DFT results

According to DFT-r2SCAN, the (01-12) surface of rhombohedral strontium gallium oxide Sr3Ga2O6 (R-3, no. 148) has a surface energy of 1.06 J/m2.

At the r²SCAN+rVV10 level, the (110) surface of tetragonal Hg4SSe2Te (I-42m, no. 121) shows a surface energy of 0.31 J/m2.

At the r²SCAN+rVV10 level, the (101) surface of tetragonal cesium oxide Cs4O (I41/amd, no. 141) shows a surface energy of 0.06 J/m2.

According to DFT-r2SCAN, the (011) surface of monoclinic intermetallic Ta5W11 (Pm, no. 6) has a surface energy of 3.29 J/m2.

At the DFT-r2SCAN level, the (100) surface of cubic copper manganese sulfide CuMn2S4 (Fd-3m, no. 227) shows a surface energy of 0.53 J/m2.

At the r²SCAN+rVV10 level, the (100) surface of cubic intermetallic In3AlBi4 (P-43m, no. 215) shows a surface energy of 0.51 J/m2.

At the r²SCAN+rVV10 level, the (170) surface of orthorhombic intermetallic CaIrSn2 (Cmcm, no. 63) shows a surface energy of 1.07 J/m2.

At the DFT-r2SCAN level, the (023) surface of Zr8O3N (P2/m) shows a surface energy of 1.99 J/m2.

According to DFT-r2SCAN, the (10-10) surface of hexagonal intermetallic MoOs3 (P63/mmc, no. 194) has a surface energy of 3.16 J/m2.

According to DFT-r2SCAN, the (0001) surface of rhombohedral zirconium nitride Zr8N5 (R-3m, no. 166) has a surface energy of 2.21 J/m2.

According to r²SCAN+U, the (001) surface of tetragonal calcium magnesium manganese oxide CaMg6MnO8 (P4/mmm, no. 123) has a surface energy of 0.78 J/m2.

According to DFT-r2SCAN, the (001) surface of tetragonal calcium nickel germanide CaNi2Ge2 (I4/mmm, no. 139) (NM calculation) has a surface energy of 1.19 J/m2.

According to DFT-r2SCAN, the (110) surface of monoclinic magnesium tungsten oxide Mg3WO6 (P21/c, no. 14) has a surface energy of 1.29 J/m2.

According to DFT-r2SCAN, the (111) surface of orthorhombic lanthanum platinum silicide LaPtSi2 (Cmcm, no. 63) has a surface energy of 1.31 J/m2.

According to DFT-r2SCAN, the (201) surface of Hf4C3O (Cmmm) has a surface energy of 1.76 J/m2.

According to r²SCAN+rVV10, the (100) surface of defect chalcopyrite Al2HgTe4 has a surface energy of 0.50 J/m2.